DFT results

Within GGA-PBEsol, the (001) surface of γ-SnF2 (space group P41212) (8.2 Å film) is found to have a surface energy of 0.11 J/m2.
Within HSE, the neutral point defect Li_i in TiPtSi (space group #216) (24-atom supercell) is found to have a calculated widest gap near the Fermi level of 1.611 eV and a calculated gap between filled and empty levels of 0.000 eV.
A (0001) slab of akimotoite (MgSiO3) (18.3 Å thick film) was studied in revTPSS, where its ionization energy equals 4.88 eV.
the MgIn2TiN4 (11-20) surface (space group #187) (3.5 Å thick film) was studied in GGA-PBEsol, where its calculated band gap equals 0.68 eV.
Within GGA-PBEsol, the point defect Sb_Cd in ordered Mg0.5Cd0.5SnO3 (space group #146) (1 out of 4) (remark: doubtful) is found to have a substitution energy of 1.54 eV.
The point defect Cd_Al (next to 6 Al and 6 V) in TiV3Al2C2 (space group #156) (1 out of 8) was studied in DFT-LDA, where its density of states within about 0.4 eV of the Fermi level equals 0.510 states/eV per atom.
Within GGA-PBE, InGaZnO4 (space group #160) is found to have a calculated widest gap near the Fermi level of 1.249 eV and a calculated gap between filled and empty levels of 1.249 eV. Experimentally, InGaZnO4 (phase not stated) has a band gap of 3.4 eV.
Within GGA-PBEsol, the Ga2GeSiO7 (010) surface (space group #8) (12.4 Å thick film) is found to have a mean distance to the nearest neighbour of 1.730 Å, a distance between the film's outermost nuclei of 11.48 Å and a shortest distance between two atoms of 1.604 Å.
Within RPBE, the neutral point defect N_i in wurtzite AlN (36-atom supercell) is found to have a net spin moment of the cell of 1 μB and a largest spin moment on one atom of 0.583 μB.
Within GGA-PBE, the neutral point defect Vac_Mg (site 2 of 2) in ordered Mg0.6Zn0.4O (space group #166) (40-atom supercell) (remark: doubtful: the moment doesn't fit the electron count, so bands are partly filled on this k-mesh) is found to have a net spin moment of the cell of 1.698 μB and a largest spin moment on one atom of 0.144 μB.
Within GGA-PBE, PtNiCuAl2 (space group #156) is found to have a density of states within about 0.2 eV of the Fermi level of 0.439 states/eV per atom.
The neutral point defect Vac_Cd in Li2CdSnGe2 (space group #160) (24-atom host supercell, chemical potentials taken from the elemental phases) was studied in GGA-PBEsol, where its defect formation energy equals 1.56 eV.
the TaWGe4 (100) surface (space group #65) (9.4 Å thick film) was studied in GGA-PBEsol, where its work function equals 4.31 eV.
The point defect Ga_Be in Be4TeO7 (space group #216) (1 out of 16) was studied in SevenNet-l3i5+D3(BJ) (machine-learned potential), where its substitution energy equals 1.99 eV.
The (11-20) surface of InScNBi (space group P3m1) (3.6 Å film) was studied in PW91 (remark: doubtful: the cells may differ in a second way, such as a distortion that only some of them made, so their differences needn't come from the stated change), where its density of states within about 0.2 eV of the Fermi level equals 0.549 states/eV per atom.
Within GGA-PBEsol, the neutral point defect Vac_Al in HgFeAl4S8 (space group #216) (28-atom supercell) is found to have a mean outward shift of the defect site's first shell of neighbours of 0.048 Å and a largest shift of a host atom of 0.159 Å.